At the PBEsol on rescaled r²SCAN geometries level, one bromine atom introduced into the amorphous Ta36Si14N50 structure (in one cell, at the highest saddle of the easiest endless path, with nearby atoms Si 2.30, Ta 2.48, N 2.53, Ta 2.60, N 2.63, Ta 2.70, Ta 3.01 Å away, without zero-point energy) (remark: not checked against measurements; for H in metallic glasses such barriers are mostly above the measured ones; a learned potential made the glass) shows an activation energy of permeation (per atom, from Br2 gas) of 3.70 eV.

According to PBEsol on rescaled r²SCAN geometries, one chlorine atom introduced into the amorphous Ta4N structure (in one cell, at the highest saddle of the easiest endless path, with nearby atoms Ta 2.26, Ta 2.26, Ta 2.40, Ta 2.44 Å away, without zero-point energy) (remark: not checked against measurements; for H in metallic glasses such barriers are mostly above the measured ones; a learned potential made the glass) has an activation energy of permeation (per atom, from Cl2 gas) of 1.76 eV.

At the r²SCAN level, one nitrogen atom introduced into the amorphous Ta4N structure (in one cell, at the highest saddle of the easiest endless path, with nearby atoms Ta 1.96, Ta 2.00, Ta 2.20, Ta 2.26, Ta 2.31 Å away, without zero-point energy) (remark: not checked against measurements; exchange with the host's own atoms wasn't searched, and may be easier; for H in metallic glasses such barriers are mostly above the measured ones; a learned potential made the glass) shows an activation energy of permeation (per atom, from N2 gas) of -0.92 eV and an activation energy of diffusion of 1.89 eV.

According to RPBE on rescaled r²SCAN geometries, one hydrogen atom introduced into the amorphous W36Si14N50 structure (in one cell, at the highest saddle of the easiest endless path, with nearby atoms W 1.68, N 1.89, N 2.15 Å away, without zero-point energy) (remark: not checked against measurements; for H in metallic glasses such barriers are mostly above the measured ones; a learned potential made the glass) has an activation energy of permeation (per atom, from H2 gas) of 1.27 eV.

According to RPBE on rescaled r²SCAN geometries, one boron atom introduced into the amorphous Ti37Al27C36 structure (in one cell, at the highest saddle of the easiest endless path, with nearby atoms Al 2.06, Al 2.10, Ti 2.20, Al 2.31 Å away, without zero-point energy) (remark: not checked against measurements; for H in metallic glasses such barriers are mostly above the measured ones; a learned potential made the glass) has an activation energy of permeation (per atom, from α-rhombohedral B) of 1.52 eV.

At the PBEsol on rescaled r²SCAN geometries level, one boron atom introduced into the amorphous Al60Ti40 structure (in one cell, at the highest saddle of the easiest endless path, with nearby atoms Ti 2.08, Al 2.10, Al 2.13, Ti 2.14, Ti 2.14 Å away, without zero-point energy) (remark: not checked against measurements; a learned potential made the glass) shows an activation energy of permeation (per atom, from α-rhombohedral B) of 1.03 eV and an activation energy of diffusion of 1.98 eV.

At the r²SCAN level, an extra H atom in amorphous TaC (in one cell, at the highest saddle of the easiest endless path, with nearby atoms C 1.44, Ta 1.86, Ta 1.88 Å away, without zero-point energy) (remark: not checked against measurements; for H in metallic glasses such barriers are mostly above the measured ones; a learned potential made the glass) shows an activation energy of permeation (per atom, from H2 gas) of 1.31 eV.

At the RPBE on rescaled r²SCAN geometries level, one bromine atom introduced into the amorphous Ti42Si8N50 structure (in one cell, at the highest saddle of the easiest endless path, with nearby atoms Ti 2.33, Si 2.39, Ti 2.49, Ti 2.55, N 2.60, N 2.65, N 2.66 Å away, without zero-point energy) (remark: not checked against measurements; an unconverged hop may be higher; for H in metallic glasses such barriers are mostly above the measured ones; a learned potential made the glass) shows an activation energy of permeation (per atom, from Br2 gas) of 4.10 eV.

At the RPBE on rescaled r²SCAN geometries level, one nitrogen atom introduced into the amorphous Ta50C25N25 structure (in one cell, at the highest saddle of the easiest endless path, with nearby atoms C 1.48, Ta 2.06, Ta 2.06, Ta 2.09 Å away, without zero-point energy) (remark: not checked against measurements; a cell of the glass isn't fully settled; the settled glass's own saddles weren't calculated, which makes the barrier unsure; exchange with the host's own atoms wasn't searched, and may be easier; for H in metallic glasses such barriers are mostly above the measured ones; a learned potential made the glass) shows an activation energy of permeation (per atom, from N2 gas) of 1.73 eV.

At the r²SCAN level, one sulfur atom introduced into the amorphous WSi2 structure (in one cell, at the highest saddle of the easiest endless path, with nearby atoms Si 2.11, Si 2.12, Si 2.34, W 2.72 Å away, without zero-point energy) (remark: not checked against measurements; for H in metallic glasses such barriers are mostly above the measured ones; a learned potential made the glass) shows an activation energy of permeation (per atom, from triplet S2 gas) of 2.58 eV.

At the PBEsol on rescaled r²SCAN geometries level, an extra H atom in amorphous Ti42C17N41 (in one cell, at the highest saddle of the easiest endless path, with nearby atoms N 1.30, Ti 1.83, Ti 2.10 Å away, without zero-point energy) (remark: not checked against measurements; for H in metallic glasses such barriers are mostly above the measured ones; a learned potential made the glass) shows an activation energy of permeation (per atom, from H2 gas) of 0.86 eV and an activation energy of diffusion of 1.57 eV.

According to RPBE on rescaled r²SCAN geometries, an extra O atom in amorphous W64B20N16 (in one cell, at the highest saddle of the easiest endless path, with nearby atoms W 1.93, W 1.98, W 2.10 Å away, without zero-point energy) (remark: not checked against measurements; for H in metallic glasses such barriers are mostly above the measured ones; a learned potential made the glass) has an activation energy of permeation (per atom, from triplet O2 gas) of -0.13 eV and an activation energy of diffusion of 2.19 eV.

At the r²SCAN level, one chlorine atom introduced into the amorphous Ru37Ta37N26 structure (in one cell, at the highest saddle of the easiest endless path, with nearby atoms Ru 2.23, Ru 2.26, Ta 2.37, Ta 2.40, Ru 2.48, Ta 2.90 Å away, without zero-point energy) (remark: not checked against measurements; an unconverged hop may be higher; for H in metallic glasses such barriers are mostly above the measured ones; a learned potential made the glass) shows an activation energy of permeation (per atom, from Cl2 gas) of 4.01 eV.

According to RPBE on rescaled r²SCAN geometries, one boron atom introduced into the amorphous Ti35Al15N50 structure (in one cell, at the highest saddle of the easiest endless path, with nearby atoms N 1.43, N 1.44, Ti 2.23, Ti 2.33, Ti 2.53 Å away, without zero-point energy) (remark: not checked against measurements; a cell of the glass isn't fully settled; the settled glass's own saddles weren't calculated, which makes the barrier unsure; for H in metallic glasses such barriers are mostly above the measured ones; a learned potential made the glass) has an activation energy of permeation (per atom, from α-rhombohedral B) of 2.21 eV.

At the r²SCAN level, one carbon atom introduced into the amorphous Ta50N32O18 structure (in one cell, at the highest saddle of the easiest endless path, with nearby atoms N 1.46, Ta 2.15, Ta 2.17, Ta 2.26, Ta 2.27, Ta 2.60 Å away, without zero-point energy) (remark: not checked against measurements; for H in metallic glasses such barriers are mostly above the measured ones; a learned potential made the glass) shows an activation energy of permeation (per atom, from diamond) of 2.75 eV.

At the RPBE on rescaled r²SCAN geometries level, one boron atom introduced into the amorphous Ti42Si8N50 structure (in one cell, at the highest saddle of the easiest endless path, with nearby atoms N 1.50, N 1.55, Ti 2.24, Ti 2.44, Ti 2.44, Ti 2.46, Ti 2.83 Å away, without zero-point energy) (remark: not checked against measurements; an unconverged hop may be higher; for H in metallic glasses such barriers are mostly above the measured ones; a learned potential made the glass) shows an activation energy of permeation (per atom, from α-rhombohedral B) of 1.81 eV and an activation energy of diffusion of 2.89 eV.

According to r²SCAN, one bromine atom introduced into the amorphous Ta2N structure (in one cell, at the highest saddle of the easiest endless path, with nearby atoms Ta 2.47, Ta 2.51, Ta 2.52, Ta 2.56, Ta 2.58, Ta 2.76 Å away, without zero-point energy) (remark: not checked against measurements; for H in metallic glasses such barriers are mostly above the measured ones; a learned potential made the glass) has an activation energy of permeation (per atom, from Br2 gas) of 4.50 eV.

At the PBEsol on rescaled r²SCAN geometries level, one fluorine atom introduced into the amorphous Ti42C17N41 structure (in one cell, at the highest saddle of the easiest endless path, with nearby atoms Ti 2.05, Ti 2.13, Ti 2.28, Ti 2.36 Å away, without zero-point energy) (remark: not checked against measurements; for H in metallic glasses such barriers are mostly above the measured ones; a learned potential made the glass) shows an activation energy of permeation (per atom, from F2 gas) of -2.00 eV.

According to PBEsol on rescaled r²SCAN geometries, one sulfur atom introduced into the amorphous Ru50Ta50 structure (in one cell, at the highest saddle of the easiest endless path, with nearby atoms Ru 2.30, Ta 2.32, Ta 2.34, Ta 2.41, Ru 2.64, Ta 2.66, Ta 2.89 Å away, without zero-point energy) (remark: not checked against measurements; for H in metallic glasses such barriers are mostly above the measured ones; a learned potential made the glass) has an activation energy of permeation (per atom, from triplet S2 gas) of 0.03 eV and an activation energy of diffusion of 2.14 eV.